Nb2Ru3Pd3 (Pmmm) / r2SCAN / plasma frequency: 4.91 eV / rms Fermi velocity: 4.56 ×10⁵ m/s / resistivity times mean free path: 10.5 ×10⁻¹⁶ Ω m² / lowest plasma frequency: 3.85 eV / highest plasma frequency: 5.67 eV / resistivity times mean free path along best axis: 7.64 ×10⁻¹⁶ Ω m²
YSc3Fe8 (R3m) / r2SCAN / volume: 15 Å³/atom
CuScSnSe3 (Cmcm) / r2SCAN / quadrupole coupling size (Sc): 4.47 MHz / highest NQR line (Sc): 0.859 MHz / field gradient Vzz (Sn): -3.56 ×10²¹ V/m² / field gradient's asymmetry (Sn): 0.35
C10H18Cl2O2 (P2_1) / r2SCAN+rVV10 / mean Bader charge (C): 0.13 e / mean Bader charge (H): 0.09 e / mean Bader charge (O): -1.19 e / mean Bader charge (Cl): -0.30 e
Zn3In (Cmcm) / r2SCAN / colour CIELAB (L*): 94 / colour CIELAB (a*): -1 / colour CIELAB (b*): -1 / colour CIELAB (C*): 2
Sc2RhGa (P4/mmm) / r2SCAN / unscreened plasma energy of free electrons: 4.98 eV / lowest plasmon: 13.88 eV / plasmonic quality −ε1/ε2 at 633 nm: 0.06 / sunlight absorbed by an opaque piece: 45 % / daylight through a 10 nm film: 33 % / width of hyperbolic range: 0.00 eV
BaCuAgAs2 (I-4m2) / r2SCAN / plasma frequency: 2.61 eV / rms Fermi velocity: 4.24 ×10⁵ m/s / resistivity times mean free path: 33.8 ×10⁻¹⁶ Ω m² / lowest plasma frequency: 2.56 eV / highest plasma frequency: 2.71 eV / resistivity times mean free path along best axis: 28.6 ×10⁻¹⁶ Ω m²
MnTiVSe2S2 (Cm) / r2SCAN / largest spin moment within a sphere: 4.15 μB
Zn2MnNbO6 (P1) / r2SCAN+U / magnetic moment: 0.0 μB/atom
C5H12CuN2O4 (P-1) / HSE06 / theoretical band gap: 4.0 eV
BiVO4 (Pnna) / r2SCAN / mean Bader basin volume (Bi): 18.9 Å³ / mean Bader basin volume (V): 6.7 Å³ / mean Bader basin volume (O): 13.1 Å³
Ni3Zn2Ge (Cmmm) / r2SCAN / electrons per atom (filled shells, Ni 3d): 9.0 / band centre from the Fermi level (filled shells, Ni 3d): -2.04 eV / electrons per atom (filled shells, Zn 3d): 10 / band centre from the Fermi level (filled shells, Zn 3d): -7.58 eV / electrons per atom (filled shells, Ge 4s): 1.5 / band centre from the Fermi level (filled shells, Ge 4s): -10.01 eV
La3CuAg3 (Imm2) / r2SCAN / magnetic moment: 0.1 μB/atom
CuBSe2 (C2/m) / r2SCAN / mean Bader charge (Cu): 0.52 e / mean Bader charge (B): 0.64 e / mean Bader charge (Se): -0.58 e
CaCuAl3 (Pnma) / r2SCAN / mean Bader basin volume (Ca): 14.4 Å³ / mean Bader basin volume (Cu): 26.3 Å³ / mean Bader basin volume (Al): 17.0 Å³
MgTiPt (P-3m1) / r2SCAN / reflectance (450 nm): 47 % / reflectance (550 nm): 57 % / reflectance (633 nm): 58 % / reflectance (650 nm): 57 %
Nb2Ni4Zn3 (P-3m1) / r2SCAN / mean Bader charge (Nb): 1.15 e / mean Bader charge (Ni): -0.57 e / mean Bader charge (Zn): -0.01 e
CdZrI6 (P-31m) / r2SCAN+rVV10 / electrons per atom (filled shells, Cd 4d): 10 / band centre from the valence band top (filled shells, Cd 4d): -8.09 eV / electrons per atom (filled shells, Zr 4d): 2.7 / electrons per atom (filled shells, I 5p): 5.3 / band centre from the valence band top (filled shells, I 5p): -1.66 eV
Mg2Ag4Sn (Immm) / r2SCAN / unscreened plasma energy of free electrons: 6.40 eV / least unscreened plasma energy over polarisations: 5.87 eV / lowest plasmon: 8.36 eV / plasmonic quality −ε1/ε2 at 633 nm: 0.79 / sunlight absorbed by an opaque piece: 25 % / daylight through a 10 nm film: 27 %
Pd5Te (Cmmm) / r2SCAN / states at Fermi level with spin-orbit coupling: 0.62 per eV per atom
Sr2NiGe2 (C2/m) / r2SCAN / reflectance (450 nm): 37 % / reflectance (550 nm): 41 % / reflectance (633 nm): 47 % / reflectance (650 nm): 46 %
Ba2In6Sn3 (P-62m) / r2SCAN / reflectance (450 nm): 66 % / reflectance (550 nm): 63 % / reflectance (633 nm): 61 % / reflectance (650 nm): 62 %
La4CoAu (C2/c) / r2SCAN / plasma frequency: 2.03 eV / rms Fermi velocity: 2.32 ×10⁵ m/s / resistivity times mean free path: 29.5 ×10⁻¹⁶ Ω m² / lowest plasma frequency: 1.78 eV / highest plasma frequency: 2.21 eV / resistivity times mean free path along best axis: 24.9 ×10⁻¹⁶ Ω m²
PbNiIn2O6 (R3) / r2SCAN+U / theoretical least direct gap: 0.82 eV / theoretical band gap with spin-orbit coupling: 0.83 eV
Sc2Ga2Al (P4/mbm) / r2SCAN / nearest neighbours (Ga–Ga): 2.48 Å / nearest neighbours (Ga–Al): 2.63 Å / nearest neighbours (Sc–Ga): 2.79 Å
Sc2MgHf2 (P-3m1) / r2SCAN / states at Fermi level with spin-orbit coupling: 0.66 per eV per atom / cohesive energy with spin-orbit coupling: 4.34 eV/atom
HoIrSi (Pnma) / r2SCAN / shear modulus: 82.3 GPa / Young's modulus: 210 GPa / Poisson ratio: 0.28 / density: 12.1 g/cm³ / hydrostatic bulk modulus: 159 GPa / universal anisotropy index: 0.59
MnPd3 (I4/mmm) / r2SCAN / formation energy: -0.3 eV/atom
CaPd2Al5 (Immm) / r2SCAN / wavelength (dip in reflectance): 570 nm / reflectance (dip in reflectance): 52 %
RhPdCu (P4/nmm) / r2SCAN / mean interband ε2 from 800 to 2500 nm: 79
ZnIn2Se2S2 (P1) / r2SCAN+rVV10 / hole mass (at 19° from c): 0.29 m_e / hole mass (at 14° from the normal to the bc plane): 1.2 m_e / hole mass (at 19° from the normal to the ac plane): 3.1 m_e
Y3Ag2Ga (P-3m1) / r2SCAN / bulk modulus: 72 GPa